Task: estimate the RPBE//rev-vdW-DF2 result for an adlayer of atomic I on Al/Ru-terminated RuAl(110) (1.01 nm² cell) (remark: not checked against measurements).
Answer: mean formation energy per adsorbate (1.0 per nm², against I2(g)) -1.67 eV, mean formation energy per adsorbate (2.0 per nm², against I2(g)) -1.72 eV, mean formation energy per adsorbate (3.0 per nm², against I2(g)) -1.68 eV, mean formation energy per adsorbate (3.9 per nm², against I2(g)) -1.66 eV, mean formation energy per adsorbate (4.9 per nm², against I2(g)) -1.53 eV and mean formation energy per adsorbate (5.9 per nm², against I2(g)) -1.42 eV

Task: estimate the PBEsol result for the band of the antisymmetric stretch of H bonded to Ru and Si (one mode per cell) at the reacting site after the step Si-H* + Ru(EtCp)(dmpd) → Si-Ru(EtCp)* + Hdmpd (dmpd = 2,4-dimethylpentadienyl) on H-saturated Si(100)-2×1 (two H per dimer, one on each Si) (1.2 nm² surface cell) (remark: not checked against measurements; the product may have lower forms; rough, from few k-points).
Answer: infrared intensity (per cell, summed over both in-plane directions) 4.3 km/mol

Task: estimate the B3LYP-D4/C-PCM result for the aqueous cleavage of the Si-N bond of SiF3-NHSi(NH2)3 (a cluster model of silicon nitride) by HF2⁻ (3 further explicit waters, etchant at 1 mol/L, associative path) (remark: this method missed its lab check; another path, with a much lower barrier, may be taken instead; ωB97M-V's Si-N barriers are far below those from measured etch rates).
Answer: Gibbs energy rise at 25 °C (between the two points that set ωB97M-V's barrier) 42.8 kJ/mol

Task: estimate the DD-PBE0 on HSE06 geometries result for the V_P-C_P complex in InP (charge +1, spin 1/2, about Cs symmetry, nucleus: In with 4 P at 2.55 to 2.59 Å, 4.11 Å from the atom with the most spin, mean of 2 alike) (remark: this charge is never the stable one; the isotropic part lacks core polarization).
Answer: isotropic ¹¹⁵In hyperfine coupling a 56.0 MHz and axial ¹¹⁵In hyperfine coupling b (A∥ = a + 2b) 3.52 MHz

Task: estimate the RPBE on r2SCAN geometries result for Si diffusing by the vacancy mechanism in IrO2 (P4_2/mnm) (substitutional on the Ir site, paired with V_Ir) (remark: the same calculation in r2SCAN missed its lab check).
Answer: activation energy of diffusion at a fixed vacancy concentration 3.64 eV

Task: estimate the LAK ΔSCF on r2SCAN geometries result for a Ga atom (with a share of the trapped electrons; neighbours O at 1.87, 1.98 and 2.02 Å; nearest metal Ga at 2.55 Å; 1.49 Å from the defect) at an O vacancy (charge 0; the missing O was bonded to 3 Ga; nearest metals Ga at 1.5 Å, Ga at 1.7 Å, Ga at 2.9 Å, Ga at 3.0 Å and Zn at 3.5 Å) in amorphous GaZnO_x (Ga/Zn = 5/1) (remark: not checked against measurements; a learned potential made the glass).
Answer: core-level Ga 2p binding-energy shift (relative to its element's mean in the defect-free film) -0.25 eV

Task: estimate the LAK on r2SCAN geometries result for an H atom (of a hydroxyl; nearest O at 1.018 and 1.53 Å; its O has Ga at 1.86 Å (which has 4 O), Zn at 1.97 Å (4 O)) at interstitial H (charge +1; as a hydroxyl; nearest metals Ga at 2.2 Å, Zn at 2.3 Å, Zn at 2.3 Å, Zn at 2.7 Å and Zn at 2.8 Å) in a-InGaZnO (In:Ga:Zn = 1:3:6) (remark: such values missed their lab check, which had only other elements; a learned potential made the glass; includes a lasting rearrangement of the glass).
Answer: quadrupole coupling C_Q of ²H 0.145 MHz and field-gradient asymmetry η 0.24

Task: estimate the HSE06 result for the H-decorated V_O near the interface between HfO2 and GaN(0001) (0.8 Å from the Ga-face GaN (0001) interface (interface 1) into the amorphous HfO2) (remark: one site in one model; this method missed its lab check).
Answer: isotropic Hf-177 hyperfine coupling of the atom with the most spin (charge state 0) 38.7 MHz

Q: What does HSE06 ΔSCF give for an O atom (bonded to 3 Al at 1.77 to 1.92 Å; 4.6 Å from the defect's centre; 2.5 Å into the amorphous Al2O3 from the interface) at an O vacancy (charge +2; 0.1 Å into the amorphous Al2O3 from the interface) in a stack of amorphous HfO2/amorphous Al2O3 heterostructure (remark: atoms' shifts narrowly missed their lab check; one small model of the interface; includes a wider rearrangement of the stack; atoms move off their sites; a lower structure may be missing)?
A: The core-level O 1s binding-energy shift (relative to the mean line inside the amorphous Al2O3 without the defect) is 0.72 eV.

Q: What does HISS give for the V_N-P_Si complex in beta-Si3N4 (P6_3/m) (at the N site with 3 Si neighbors (average distance 1.74 Å), spin moment 0 μB in the +2 charge state and 1 μB in the +1 charge state) (remark: one charge is never the lowest (negative U); one vibration describes it poorly; such values missed their lab check)?
A: The Huang Rhys factor (charge +2, from the geometry of charge +1) is 41, the effective phonon energy (charge +2, along the +2/+1 configuration coordinate) is 48 meV, the Huang Rhys factor (charge +1, from the geometry of charge +2) is 27, the effective phonon energy (charge +1, along the +2/+1 configuration coordinate) is 32 meV and the emission width at 0 K (electron capture at charge +2) is 0.41 eV.

Task: estimate the binary-encounter-Bethe (BEB) theory on Hartree-Fock orbitals with an ωB97M-V threshold result for gaseous [AlBr3]2 (name: aluminium tribromide dimer) (remark: this method missed its lab check).
Answer: peak total electron-impact ionization cross section 26.8 Å²

Task: estimate the r²SCAN result for In impurity at the bcc-Mo Σ13(510)[001] STGB (1 solute atom per 0.76 nm²) (remark: not checked against measurements).
Answer: free-surface segregation energy from a substitutional site in bulk Mo (negative if bound) (solute at its most stable site on either fracture surface) -2.85 eV